formula & case & functional & closest H(ads)–Ir(surf) contact [Å] \\
\hline
H adatom on the Ir(211) surface with an initial H areal density of 5.5 nm⁻² & in-plane cell area 1.82 nm² & rev-vdW-DF2 & 1.75 \\